Simulation summary

Formula; Symmetry; System; Theory; Remark; Result
cubic W; No. 229; [01-1] step (for a miscut toward (111)) on the (211) surface, stepped (322) face without reconstruction, monolayer steps, 9.1 Å terrace width, 13-coordinate W atom counting bonds up to 3.28 Å; DFT-PBEsol; -; "outward displacement from the bulk site (normal to the vicinal surface) 0.12 Å; mean change in its bond lengths from the bulk -0.6 %; centre of its occupied d states (relative to the Fermi level) -2.83 eV"
ZnS; P63mc; (0001) surface, wurtzite structure, 18.8 Å slab, relaxed in the 1×1 cell, cut between atomic planes 2.34 Å apart, with Zn outermost on one side and S on the other, on the side cut with S outermost, for the Zn atom 0.74 Å below the outermost atom; DFT-r2SCAN; may depend on the slab's thickness; "outward displacement from the bulk site 0.09 Å; lateral displacement from the bulk site 0.00 Å; Bader charge 0.94 e; shortest Zn-S distance 2.32 Å"